Q: What does DFT (PBEsol) give for palladium incorporated on the nickel sublattice (Pd_Ni) in Fe5Pt3Ni2 in P4/mmm (Pd doping level: 12.5%)?
A: The a is 2.635 angstrom, the c is 18.09 angstrom, the doped-site bond distance d_avg, averaged over the 12 nearest neighbours is 2.591 angstrom and the volume change per atom is 0.926 %.

Q: What does DFT (r2SCAN) give for Fe substituting for Al in Sc2Cu4Ga3Al in P-4m2 (1 in 4)?
A: The a is 3.863 angstrom, the c is 10.46 angstrom, the doped-site bond distance d_avg, averaged over the 8 nearest neighbours is 2.555 angstrom and the volume change per atom is -0.419 %.

Q: What does DFT (r2SCAN) give for B4P3As in P3m1?
A: The a is 3.234 angstrom and the c is 10.73 angstrom.

Task: estimate the DFT (r2SCAN) result for Ta2RhAl3 in P6_3/mmc.
Answer: a 5.147 angstrom and c 7.956 angstrom